Calculated properties

crystal  symmetry  functional  result
Sc3Au4  I4/mmm  DFT (r2SCAN)  Sc 3d electron count per atom (filled states) 1.9; centre of gravity of the occupied Sc 3d states with respect to the Fermi energy -2.08 eV; Au 5d electron count per atom (filled states) 9.6; centre of gravity of the occupied Au 5d states with respect to the Fermi energy -4.92 eV
orthorhombic As3Ca3Pt2  Cmcm, #63  DFT (r2SCAN)  reflectance at 450 nm 41 %; reflectance at 550 nm 42 %; reflectance at 633 nm 42 %; reflectance at 650 nm 42 %
NaBeCl3  P-1  r²SCAN+rVV10  electron m* at 12° relative to [01−1] 0.45 m0; electron m* at 13° relative to [011] 0.46 m0; effective mass of conduction electrons along a direction inclined 6° to the reciprocal lattice vector a* 0.50 m0
cubic N3OTi3  I-43m, #217  DFT (r2SCAN)  average volume per atom 10.7 A^3/atom
orthorhombic Ca2PSn  Cmcm, #63  r²SCAN+rVV10  reflectance at 450 nm 46 %; reflectance at 550 nm 43 %; reflectance at 633 nm 41 %; reflectance at 650 nm 43 %
rhombohedral Ga2Rh3Ti3  R3m, #160  DFT (r2SCAN)  g(EF) 0.15 per eV per atom
tetragonal ordered FeRh2Ga0.5Al0.5  P4/mmm, #123  DFT (r2SCAN)  average volume per atom 13.4 A^3/atom
monoclinic K3Mn2PaSe6  C2/m, #12  r²SCAN+rVV10  electron density-of-states effective mass 24 m0; conduction band effective density of states Nc at 300 K 2.9e+21 per cm³; E(next same-spin CB) − E(lowest CB) 0.13 eV; hole effective mass mh* 5.6 m0; mdh* 9.9 m0; effective density of states for holes at T = 300 K 7.9e+20 per cm³